Simulation summary

Calculations on HfNi8 (I4/mmm, #139) with rev-vdW-DF2 yield a net magnetization of 0.18 Bohr magnetons per atom. With DFT (PBEsol), we obtain for the (001) surface of LaFeAl4 (Pmma) (20.7 Å film) a surface formation energy of 1.28 J m-2. With r2SCAN+rVV10, we obtain for the (100) surface plane of Y2ZnSn (P2_1/m, #11) (11.2 Å film) a work function φ of 3.88 eV. With DFT (r2SCAN), we obtain for the (11-20) surface plane of SrPtZn (P6_3/mmc, #194) (4.3 Å film) a work function φ of 2.92 eV. Calculations on Ta3W4N7 (P-6m2, #187) with DFT (LDA) (remark: doubtful: it includes the strain energy of another functional's geometry) yield a heat of formation of -0.94 eV/atom. With DFT (PBEsol), we obtain for Cs2PdTe2 (Immm, #71) an average volume per atom of 37.1 Å^3/atom. Calculations on the (010) surface of Au2GaTe3 (Cc) (19.7 Å film) with DFT (r2SCAN) yield a mean NN distance of 2.643 Å, a film thickness t from the outermost nuclear positions of 18.20 Å and a shortest interatomic distance of 2.571 Å. Calculations on La2Zn4InGa (Pmm2, #25) with WC yield a calculated electronic band gap of 0.00 eV. With r2SCAN+D3(BJ), we obtain for Te_I⁰ in ScTeI (P3m1, #156) (27-atom cell, from the pure elements) a defect formation energy of 1.67 eV. Calculations on HfVO4 (C2/m, #12) with r2SCAN+D3(BJ) yield a calculated E_gap (HOMO-LUMO) of 0.974 eV. With HSE12s, we obtain for La6Rh2CoPt (R3) a density of states within about 0.4 eV of the Fermi energy of 0.597 states/eV per atom. With optPBE-vdW, we obtain for NiAuIn4 (P4/mmm, #123) a density of states within about 0.4 eV of the Fermi energy of 0.441 states/eV per atom. With PBEsol+DMFT, we obtain for the (110) surface plane of WMo2Cr (F-43m, #216) (6.5 Å film) a calculated electronic band gap of 0.00 eV. With r2SCAN0, we obtain for Sc4Si3GeO14 (R-3m, #166) (remark: doubtful: it includes the strain energy of another functional's geometry) an E_mix (ref. Sc2Si2O7 and Sc2Ge2O7, both Fd-3m) of 1.494 meV/atom. Calculations on V8Pd (I4/mmm) with r2SCAN+SOC yield a density of states within about 0.4 eV of the Fermi energy of 1.081 states/eV per atom. With MACE-MPA-0 (machine-learned potential), we obtain for CoCu5Pd3 (Imm2, #44) an average volume per atom of 13.2 Å^3/atom. With B3LYP, we obtain for SrSn2Te3 (Pmc2_1, #26) a calculated width of the largest electronic gap close to EF of 1.337 eV and a calculated E_gap (HOMO-LUMO) of 1.337 eV. Calculations on the (10-10) surface plane of La2PtAs2 (P6_3/mmc, #194) (11.3 Å film) with r2SCAN+D3(BJ)-ATM+SOC yield a density of states within about 0.2 eV of the Fermi energy of 0.272 states/eV per atom. With hybrid DFT (HSE06), we obtain for pyrochlore yttrium iridate a density of states within about 0.4 eV of the Fermi energy of 0.342 states/eV per atom. Calculations on the (010) surface plane of NiGeP3 (Cc, #9) (21.1 Å film) with HISS yield a work function φ of 4.72 eV. Calculations on the (11-20) surface of Tl2GeF6 (P-3m1) (5.8 Å film) with hybrid DFT (HSE06) yield a calculated Eg^dir of 5.927 eV. With DFT (PBEsol), we obtain for In2GaAlTe4 (C2, #5) (remark: without LO-TO splitting) a highest phonon wavenumber at q = 0 (without LO–TO splitting) of 311 cm-1. With BEEF-vdW, we obtain for Ca_Zn⁰ in Ca6ZnAl (C2/m, #12) (32-atom cell) a density of states within about 0.4 eV of the Fermi energy of 0.901 states/eV per atom. Calculations on Cu2C2N2SeS (Cm, #8) with DFT (PBEsol) yield a heat of formation of 0.23 eV/atom.